{"compound": "W substituting for Co at the Σ5 (310)[001] symmetric tilt grain boundary in fluorite CoSi2", "system": "one solute atom per 0.89 nm²", "method": "PBEsol", "remark": "not checked against measurements; a lower, rearranged form isn't counted; the fracture surfaces are metastable", "ΔW_sep per solute atom (Rice-Wang), solute at the most stable site of either fracture surface, negative for embrittlement [eV]": -0.55}
{"compound": "the reaction SiHF3* → SiHF2* + F* on Si-terminated HfSi(210) (axes b < c < a)", "method": "RPBE//rev-vdW-DF2", "activation energy from the adsorbed reactant [eV]": 0.30, "saddle-point energy with respect to the gaseous reactant [eV]": -0.02}
{"compound": "elementary step CH3OH* → CH2OH* + H* on EtCp-covered Ir(211) (1.6 EtCp nm⁻²)", "system": "periodic surface cell of 1.82 square nanometres", "method": "RPBE//rev-vdW-DF2", "remark": "the barrier may be too high, as the path starts above the reactants' lowest state", "activation energy from the adsorbed reactant [eV]": 0.55, "transition-state energy relative to the separately adsorbed products [eV]": 1.15}
{"compound": "monoclinic (P21/c) HfO2 with La on 6.25% of the cation sites and compensating vacancies on 1.56% of the O sites", "system": "clamped to the polar phase's (001) plane at -3% biaxial strain, in its own lowest orientation, one quasi-random Hf30La2O63 cell", "method": "HSE06 on r2SCAN+rVV10 geometries", "remark": "not checked against measurements", "offset of the highest occupied level from that of the polar Pca2_1 film, aligned at the anions [eV]": -0.04, "conduction-band-minimum shift from the polar Pca21 film's value, anion-aligned [eV]": -0.09}
{"compound": "CH3NH2(a) → CH3(a) + NH2(a) at the Al-terminated Ni2Al3(10-11) surface", "method": "RPBE//rev-vdW-DF2", "remark": "not checked against measurements", "energy change of the surface reaction, each species adsorbed on its own [eV]": -1.55}
{"compound": "hydroxylated α-Al2O3(1-102) with 4.1 μ1-OH and 4.1 μ-OH per nm²", "system": "etch step *Al + *OH + HCl(g) → *Al-Cl + H2O(g) (HCl turning OH into H2O), lateral cell size: 1.22 nm²", "method": "rev-vdW-DF2//r2SCAN+rVV10", "remark": "not checked against measurements; a better way to the gas may need less", "E_des of the gaseous product [eV]": 1.49}
{"compound": "the reaction MoO2Br2* + SiH3* → MoO2Br* + SiH3Br* on Mo/Si-terminated tetragonal MoSi2(110)", "method": "harmonic transition-state theory on rev-vdW-DF2", "remark": "this method missed its lab check on barriers; close to its periodic image, so may depend on the cell's size", "log10 of the forward rate constant in s⁻¹ at 200 °C, per site at unit coverages": 6.3, "log10 of the forward rate constant in s⁻¹ at 300 °C, per site at unit coverages": 7.6, "log10 of the forward rate constant in s⁻¹ at 400 °C, per site at unit coverages": 8.5, "log10 of the reverse rate coefficient in s⁻¹ per surface site at 300 °C, for unit coverages of the reacting species": 8.3}
{"compound": "InGaZnO4 (R3m) with Ta on 4% of the In sites (4.9×10²⁰ cm⁻³)", "system": "crystal with Ga and Zn in separate layers, periodic array of neutral dopants, at the undoped r2SCAN lattice, no spin-orbit coupling", "method": "LAK on r2SCAN geometries", "remark": "not checked against measurements; the Fermi level is uncertain", "ε_F − ε_c [eV]": 1.030}
{"compound": "O vacancy with added N near the amorphous Al2O3/amorphous InGa3Zn2O8 interface", "system": "4.9 Å into the a-InGa3Zn2O8 from interface 1", "method": "HISS", "remark": "one site in one model; a lower structure may be missing; the defect moves or rebonds away from this site; a nearby site is lower; a lower state of another sort isn't counted; includes a wider rearrangement of the stack; its depth differs with its charge; not checked against measurements", "energy released on binding a free N atom, with the Fermi level at the valence-band maximum of amorphous InGa3Zn2O8 [eV]": 7.11}
{"compound": "LaF3 (0001) surface", "system": "ligand transfer F* + SnCl4 → Cl* + SnFCl3, which hands Cl to a top La atom (originally bonded to 9 F), in-plane supercell area: 1.33 nm2", "method": "ωB97M-V//r2SCAN+rVV10", "remark": "not checked against measurements", "adsorption energy of the unreacted molecule (negative = exothermic) [eV]": -1.26, "E_rxn, isolated reactants to isolated products [eV]": 0.14, "E(adsorbed products) − E(separated reactants) [eV]": -1.16, "energy change on desorption of the gaseous product [eV]": 1.30}
{"compound": "MgO", "space_group": "Fm-3m", "system": "N on O's site next to Na on Mg's site, charge +3, spin 1/2, about C1 symmetry, nucleus: O with 1 N at 1.36 Å, 3 Mg at 2.12 to 2.34 Å and 1 Na at 2.21 Å, 1.36 Å from the atom with the most spin", "method": "r2SCAN on HSE06 geometries", "remark": "in a test radical the isotropic part was over 25% off the all-electron value", "isotropic hyperfine interaction with the oxygen-17 nucleus [MHz]": -25.3, "uniaxial hyperfine constant b of the oxygen-17 nucleus (A∥ = a + 2b) [MHz]": -29.8}
{"compound": "reaction Ti(CH2)(CH3)Cp2* → Ti(CH3)Cp2* + CH2* on Si/Ti-terminated Ti5Si3(0001)", "method": "rev-vdW-DF2", "remark": "this method missed its lab check; a bond is so stretched that an adsorbate may be little more than its pieces; the program warned about an electronic state; an adsorbate's ring lies on the surface, and has nearly left its metal; the barrier may be far too high, as the path may not begin at the reactant's lowest pose", "activation energy from the adsorbed reactant [eV]": 1.02}
{"compound": "Ga-Zn-O in the amorphous phase (Ga:Zn at. ratio 1:5)", "system": "O atom (bonded to 4 Zn at 1.87 to 2.02 Å) (the higher in coupling of 2 such), melt-quench model no. 6, without defects", "method": "LAK on r2SCAN geometries", "remark": "such values missed their lab check; a learned potential made the glass", "C_Q (e²qQ/h) of ¹⁷O [MHz]": 2.31}
{"compound": "aminated monoclinic HfO2(001), with 3.8 bridging NH2 and 3.8 bridging OH per nm², after adding 3.8 HF per nm²", "system": "one impact of a neutral 25 eV Ar atom, normal incidence, impact parameters 0.12 Å to F (0.3 Å above the surface) and 1.94 Å to Hf (0.8 Å below), slab at 0 K, depth measured from the topmost host atom, positive inward", "method": "r2SCAN molecular dynamics", "remark": "the total energy wasn't well conserved; one trajectory, not a mean", "ΔE_pot(t = 70 fs) [eV]": 16.96, "ΔE_pot(t = 110.5 fs) [eV]": 13.39, "ΔE_pot(t = 160 fs) [eV]": 12.18, "ΔE_pot(t = 184 fs) [eV]": 8.68, "ΔE_pot(t = 206.5 fs) [eV]": 8.52, "ΔE_pot(t = 251.5 fs) [eV]": 9.28}
{"compound": "Co at the coincidence interface of Rh(111) with bcc Ta(110)", "system": "substituting on the most compressed Rh site, one solute atom per 0.75 nm², matched at 6:5 surface cells, rotated by 19.5°, Ta strained by -0.4% and -2.4%", "method": "r2SCAN", "remark": "not checked against measurements; an idealized interface, with no sites tried inside the Ta", "solute segregation energy, referenced to a substitutional site in bulk Rh (negative values favour segregation) [eV]": 0.04}
{"compound": "bare Cu(110) surface", "system": "ordered monolayer of the phosphonic acid C12H27O3P (R-PO(OH)2 → RPO3H* + ½ H2, R = dodecyl), surface density 3.72 molecules per nm², 1 in each cell", "method": "rev-vdW-DF2", "remark": "this kind of calculation missed its lab check; such changes were mostly too negative; a thicker slab binds a little more weakly", "overlayer-induced change in work function ΔW [eV]": -0.69}